Simulation summary

When SiH2I2/N(CH3)2-covered tetragonal WSi2(112) (Si-terminated, 4.0 N(CH3)2/nm²) (slab cell with a surface area of 1.24 nm²) is calculated with rev-vdW-DF2, the I–Si bond distance in the adsorbate is 2.45 Å and the Si–H bond distance in the adsorbate is 1.49 Å.